First-principles data

- α-Fe2O3 in No. 167, at 300 K: r2SCAN+U percentage ratio of third-order to harmonic forces under classical thermal sampling 15, percentage contribution of four-phonon processes to the scattering of heat-carrying phonons 5, percentage contribution of tunneling to thermal conductivity 3
- half-Heusler CoSbTi, at 600 K: r2SCAN meta-GGA percentage ratio of third-order to harmonic forces under classical thermal sampling 18, percentage contribution of four-phonon processes to the scattering of heat-carrying phonons 7, percentage contribution of tunneling to thermal conductivity 1
- As2MgO8Sn in No. 12, at 300 K: r2SCAN meta-GGA percentage ratio of third-order to harmonic forces under classical thermal sampling 15, percentage contribution of four-phonon processes to the scattering of heat-carrying phonons 5, percentage contribution of tunneling to thermal conductivity 3
- α-AlF3 in R-3c, at 300 K: r2SCAN meta-GGA percentage ratio of third-order to harmonic forces under classical thermal sampling 14, percentage contribution of four-phonon processes to the scattering of heat-carrying phonons 7, percentage contribution of tunneling to thermal conductivity 3
- Eu5O12Ru2 in No. 12, at 600 K: r2SCAN meta-GGA percentage ratio of third-order to harmonic forces under classical thermal sampling 23, percentage contribution of four-phonon processes to the scattering of heat-carrying phonons 8, percentage contribution of tunneling to thermal conductivity 11
- CrO6Pd2 in No. 2, at 600 K: r2SCAN+rVV10 percentage ratio of third-order to harmonic forces under classical thermal sampling 21, percentage contribution of four-phonon processes to the scattering of heat-carrying phonons 15, percentage contribution of tunneling to thermal conductivity 5
- CoGeIn2O6 in No. 146, at 300 K: r2SCAN+U percentage ratio of third-order to harmonic forces under classical thermal sampling 14, percentage contribution of four-phonon processes to the scattering of heat-carrying phonons 4, percentage contribution of tunneling to thermal conductivity 3
- ilmenite CdO3Sn, at 300 K: r2SCAN meta-GGA percentage ratio of third-order to harmonic forces under classical thermal sampling 15, percentage contribution of four-phonon processes to the scattering of heat-carrying phonons 8, percentage contribution of tunneling to thermal conductivity 3
- LuN in No. 225, at 300 K: r2SCAN meta-GGA percentage ratio of third-order to harmonic forces under classical thermal sampling 11, percentage contribution of four-phonon processes to the scattering of heat-carrying phonons 12, percentage contribution of tunneling to thermal conductivity 1
- AlPS4 in No. 112, at 600 K: r2SCAN+rVV10 percentage ratio of third-order to harmonic forces under classical thermal sampling 22, percentage contribution of four-phonon processes to the scattering of heat-carrying phonons 31, percentage contribution of tunneling to thermal conductivity 15
- B2FeO6Sn in No. 2, at 300 K: r2SCAN+U percentage ratio of third-order to harmonic forces under classical thermal sampling 13, percentage contribution of four-phonon processes to the scattering of heat-carrying phonons 4, percentage contribution of tunneling to thermal conductivity 2
- Pb2HgO2Cl2 in C2/m, at 300 K: r2SCAN+rVV10 percentage ratio of third-order to harmonic forces under classical thermal sampling 20, percentage contribution of four-phonon processes to the scattering of heat-carrying phonons 25, percentage contribution of tunneling to thermal conductivity 18
- Li4Ba3As4 in Immm, at 300 K: r2SCAN meta-GGA percentage ratio of third-order to harmonic forces under classical thermal sampling 21, percentage contribution of four-phonon processes to the scattering of heat-carrying phonons 11, percentage contribution of tunneling to thermal conductivity 7
- MgTe in No. 166, at 300 K: r2SCAN+rVV10 percentage ratio of third-order to harmonic forces under classical thermal sampling 21, percentage contribution of four-phonon processes to the scattering of heat-carrying phonons 14, percentage contribution of tunneling to thermal conductivity 1
- KLaS4Si in No. 4, at 300 K: r2SCAN+rVV10 percentage ratio of third-order to harmonic forces under classical thermal sampling 18, percentage contribution of four-phonon processes to the scattering of heat-carrying phonons 13, percentage contribution of tunneling to thermal conductivity 18
- RbMgP in P4/nmm, at 300 K: r2SCAN+rVV10 percentage ratio of third-order to harmonic forces under classical thermal sampling 18, percentage contribution of four-phonon processes to the scattering of heat-carrying phonons 8, percentage contribution of tunneling to thermal conductivity 2